Computed values

| compound | system | functional | result |
|---|---|---|---|
| gas-phase reaction Zn(C2H5)I → ZnHI + C2H4 | - | PBE0-D3(BJ) | imaginary frequency of the transition state (magnitude) 845 1/cm; C-H separation at the saddle point for the dissociating bond 1.68 angstrom; Zn-C separation at the saddle point for the dissociating bond 2.069 angstrom; dTS(Zn-H), forming bond 1.662 angstrom |
| gas-phase reaction B(NiPr2)3 → B(NHiPr)(NiPr2)2 + propene | - | PBE0-D3(BJ) | imaginary frequency of the transition state (absolute value) 1056 1/cm; interatomic distance between carbon and hydrogen in the transition state, for the bond that breaks 1.668 angstrom; interatomic distance between nitrogen and carbon in the transition state, for the bond that breaks 1.616 angstrom; dTS(N-H), forming bond 1.145 angstrom |
| the gas-phase reaction GaMe2(OiPr) → GaMe2(OH) + propene | - | PBE0-D3(BJ) | imaginary frequency of the transition state (absolute value) 1790 1/cm; interatomic distance between carbon and hydrogen in the transition state, for the bond that breaks 1.443 angstrom; interatomic distance between oxygen and carbon in the transition state, for the bond that breaks 1.823 angstrom; dTS(O-H), forming bond 1.206 angstrom |
| the gas-phase reaction SiH3OH → SiH2O + H2 | - | PBE0-D3(BJ) | imaginary frequency of the transition state (magnitude) 1348 1/cm; Si-H separation at the saddle point for the dissociating bond 1.756 angstrom; O-H separation at the saddle point for the dissociating bond 1.508 angstrom; H–H distance of the newly forming bond in the transition structure 0.942 angstrom |
| gas-phase reaction VO(OiPr)3 + HF → VOF(OiPr)2 + iPrOH | - | PBE0-D3(BJ) | imaginary frequency of the transition state (absolute value) 440 1/cm; interatomic distance between fluorine and hydrogen in the transition state, for the bond that breaks 1.228 angstrom; interatomic distance between vanadium and oxygen in the transition state, for the bond that breaks 1.954 angstrom; dTS(O-H), forming bond 1.116 angstrom; dTS(V-F), forming bond 2.183 angstrom |
| gas-phase reaction GeH4 + H2S → GeH3(SH) + H2 | - | PBE0-D3(BJ) | imaginary frequency of the transition state (absolute value) 1432 1/cm; interatomic distance between sulfur and hydrogen in the transition state, for the bond that breaks 1.710 angstrom; interatomic distance between germanium and hydrogen in the transition state, for the bond that breaks 1.839 angstrom; R(H-H) at the transition state, bond formation 0.966 angstrom; dTS(Ge-S), forming bond 2.662 angstrom |
| gas-phase reaction In(acac)3 + NH3 → In(NH2)(acac)2 + Hacac | acac: acetylacetonato | ωB97M-V | imaginary frequency of the transition state (absolute value) 860 1/cm; interatomic distance between nitrogen and hydrogen in the transition state, for the bond that breaks 1.337 angstrom; interatomic distance between indium and oxygen in the transition state, for the bond that breaks 3.474 angstrom; dTS(O-H), forming bond 1.162 angstrom; dTS(In-N), forming bond 2.083 angstrom |
| gas-phase reaction CH3CH(CH3)NHCCH → CH3CHCH2 + CHCNH2 | - | PBE0-D3(BJ) | imaginary frequency of the transition state (magnitude) 1647 1/cm; C-H separation at the saddle point for the dissociating bond 1.282 angstrom; C-N separation at the saddle point for the dissociating bond 2.282 angstrom; dTS(N-H), forming bond 1.48 angstrom |